| Crystal | Symmetry | Case | Theory | Remark | Result |
|---|---|---|---|---|---|
| HI* → H* + I* on Cl-precovered Rh(111) (7.0 Cl/nm²) | - | 1.01 nm² cell | r2SCAN+rVV10//rev-vdW-DF2 | the same calculation in rev-vdW-DF2 missed its lab check on clean surfaces' barriers; any barrier to entering the layer is left out; the slab's lower magnetic state isn't used | TS energy vs. gas-phase reactant -0.23 eV |
| AlCu3 | Pmmn, No. 59 | free-standing (100) slab, 1.47 nm thick,, with the a axis shorter than b, 7 atomic layers | r²SCAN | this method missed its lab check on elements' work functions | work function Φ 4.87 eV |
| a-GaZnO (Ga:Zn = 1:1) | - | O atom (bonded to 1 Ga and 2 Zn; 3.90 Å from the defect) at interstitial H (charge +1; as a hydroxyl; nearest metals Ga at 2.4 Å, Ga at 2.5 Å, Ga at 2.6 Å, Zn at 2.9 Å and Zn at 3.1 Å) | r²SCAN | such values missed their lab check; a learned potential made the glass; includes a lasting rearrangement of the glass; the sign means little, as η is near 1 | ¹⁷O quadrupolar coupling constant C_Q 3.87 MHz; η_Q 0.95 |
| hydroxylated monoclinic HfO2 (-111) facet with 2.3 terminal OH and 2.3 μ-OH groups per nm² | - | surface Hf atom (bonded to 6 O, and to O of the adsorbate; 1.6 Å below the adsorbate-free surface's top heavy atom; one of 2 alike) beside the adsorbed product of the step O-Ti(OiPr)3* + H2O → O-Ti(OH)(OiPr)2* + iPrOH (earlier: Ti(OiPr)4 binds at O-H and loses OiPr as iPrOH), coverage 0.76 per nm² | r2SCAN ΔSCF on r2SCAN+rVV10 geometries | its lab check passed, but had no case like this; the product may have lower forms; less sure for a transition metal in a compound | XPS chemical shift of Hf 4f7/2 from the substrate component 0.14 eV; Hf 4f7/2 CLS in the initial-state approximation, relative to the substrate peak -0.01 eV; core-hole screening contribution to the Hf 4f7/2 BE shift relative to the substrate signal 0.15 eV |
| ZrSiO4 | I41/amd, No. 141 | S-on-O substitution | r2SCAN with HSE06 band edges | the host's gap may be too narrow | charge-state transition level (0/2+) referenced to the VBM 1.70 eV; charge-state transition level (0/2+) under the CBM 4.75 eV |
| a-InZnO (In:Zn = 1:2) | - | Zn atom (with a share of the trapped electrons; neighbours O at 2.09, 2.10 and 2.12 Å; nearest metal Zn at 2.61 Å; 1.65 Å from the defect) at an O vacancy holding one H (charge -1; as H on metal; the missing O was bonded to 4 Zn; nearest metals Zn at 1.6 Å, Zn at 1.6 Å, Zn at 1.8 Å, Zn at 2.1 Å and Zn at 3.3 Å) | LAK on r2SCAN geometries | such values missed their lab check; a learned potential made the glass; it may ionize in a larger cell; metals trap two of the electrons, and in HSE06 such forms are almost never as stable as charge +1; the sign means little, as η is near 1 | ⁶⁷Zn NMR quadrupolar coupling parameter C_Q -10.6 MHz; η_Q 0.89 |
| fluorine substituting for oxygen in amorphous indium gallium oxide with In:Ga = 1:2 | - | at an O site originally bonded to Ga at 1.84 Å, Ga at 1.88 Å, In at 2.17 Å | HSE06 (relaxed in HSE06) | a learned potential made the glass; not checked against measurements; one site in one model | Fermi level, counted upwards from the conduction band minimum, at which the ion takes two electrons and parts into a neutral O vacancy and a distant ion (charge +1) 0.41 eV |
| a free-standing (001) film of 6 cation layers cut from monoclinic (P21/c) Hf0.5Zr0.5O2 | - | Hf and Zr in alternate planes, 2×1 cell, bare, doped with 1 Ge for Hf per 53 Å² cell, dopants in the outermost cation layer at the face with the lower vacuum level before doping | r2SCAN+rVV10 | not checked against measurements; includes a lasting rearrangement of the host; the k-mesh can miss a band edge | ionization potential, face with the higher vacuum level before doping 7.53 eV; ionization potential, face with the lower vacuum level before doping 7.73 eV; EA, face with the higher undoped vacuum level 3.72 eV; χ, face with the lower vacuum level pre-doping 3.93 eV; calculated VBM–CBM gap (counting any surface states) 3.8 eV |
| RuSi | Pm-3m | Nb migration by the vacancy mechanism, on Si's site, paired with a vacancy of Si | r²SCAN | not checked against measurements; may not be converged with the cell's size | impurity–vacancy binding energy (positive if attractive) 0.30 eV |
| β-Si3N4 | - | Al-on-Si substitution next to a Si-on-N antisite, charge +1, spin 1/2, on the N site with 3 Si at a mean 1.73 Å, about C1 symmetry, nucleus: Al with 3 N at 1.77 to 1.79 Å and 1 Si at 2.49 Å, part of the defect, 2.49 Å from the atom with the most spin | HSE06 | this charge is never the stable one; the isotropic part lacks core polarization | isotropic hyperfine parameter a for ²⁷Al -7.78 MHz; b(²⁷Al) = (A_∥ − A_iso)/2 9.15 MHz |
| InAlP2 | P-4m2 | Na on In's site, with the pure elements as reservoirs | HSE06 | not checked against measurements | defect formation energy with E_F halfway between the VBM and CBM 1.93 eV; defect charge state q (E_F at midgap) -2 e; defect formation energy at the valence band maximum (q = 0) 2.85 eV; defect formation energy at the valence band maximum (q = -1) 3.34 eV; defect formation energy at the valence band maximum (q = -2) 4.20 eV |
| Si dangling bond (backed by three O) with added NH2 near the interface of SiO2 on Si0.5Ge0.5(001) strained to Si | - | 3.2 Å into the amorphous SiO2 from interface 2 | HSE06 | one site in one model; shallow levels aren't counted; a lower structure may be missing; its depth differs with its charge | lowest-energy charge state over the entire Si0.5Ge0.5 bandgap 0.00 e |